Computed values

At the r2SCAN ΔSCF on r2SCAN+rVV10 geometries level, a surface Mo atom (bonded to H and 10 Mo; level with the adsorbate-free surface's top heavy atom; one of 2 alike) beside the adsorbed product of the step Ti(NMe2)3* → Ti(NMe2)2* + NMe2* (earlier: Ti(NMe2)4 dissociates at its bond to NMe2) on pristine Mo(110) (surface coverage 0.89 nm⁻²) (remark: its lab check passed, but had no case like this; the product may have lower forms) shows a Mo 3d5/2 binding energy (referenced to the Fermi level, calibrated to one measured line) of 227.58 eV, a Mo 3d5/2 binding energy shift relative to the substrate peak of -0.32 eV, an initial-state contribution to the Mo 3d5/2 core-level shift relative to the substrate peak of -0.20 eV and a final-state contribution to the Mo 3d5/2 core-level shift relative to the substrate peak of -0.12 eV.